ZrSnPt3Se10 in P3m1 / optB88-vdW / enthalpy of formation -0.6 eV per atom
CsSeTl in C2/m / PET-OMat-S (machine-learned potential) (remark: without LO-TO splitting) / ω_max(Γ) 116 cm^-1
aluminium diboride in P6/mmm / rVV10 / D(E) averaged from about 0.2 eV below to about 0.2 eV above E_F 0.127 states/eV per atom
Ni3Ti in Pm-3m, on the lattice of TiIr3 / TM / calculated energy band gap 0.0 eV
Al5N4Sb in I-4m2 / PET-OMat-S (machine-learned potential) / min. optical phonon freq. at Γ (imag. as negative) 24.69 cm^-1
Al3Co4Ga in Pmmm / PBEsol / average volume per atom 11 Å³/atom
AgAl2Ga4HgY2 in C222 / HSE06 / calculated energy band gap 0.0 eV
L12 MnPt3 in Pm-3m / r2SCAN / density ρ 17.80 g/cm^3 / mean distance to the closest neighbouring atom 2.764 Å / cell parameter a 3.909 Å / average of the 12 shortest interatomic distances from the Pt site 2.764 Å; vs experiment: a = 3.89 Å (Cu3Au type, X-ray diffraction)
Ba2IrNiO6 in Fm-3m, +3% biaxial strain in the (001) plane / PET-OMat-S (machine-learned potential) (remark: without LO-TO splitting) / ω_max(Γ) 690 cm^-1
InTaTe4 in P2/c / MS-B86bl / D(E) averaged from about 0.4 eV below to about 0.4 eV above E_F 0.457 states/eV per atom
hR24-WB3 in R-3m / r2SCAN / D(E) averaged from about 0.2 eV below to about 0.2 eV above E_F 0.093 states/eV per atom
BiGaK2O4 in P2/m / HSE06 / average volume per atom 15 Å³/atom
AuPdSn in I4mm / r2SCAN (remark: doubtful) / avg. Fermi velocity v_F 9.836 10⁵ m/s
AlAuS2 in P3m1 / HSE06 / calculated E_g^dir 2.421 eV / m_h* (harmonic average over directions) 0.542 m₀
GeLaZn in P4/nmm / PBEsol / enthalpy of formation -0.4 eV per atom
Al2GaGeLa2 in P-6m2, -0.5% biaxial strain in the (0001) plane / HSE06 / average volume per atom 24 Å³/atom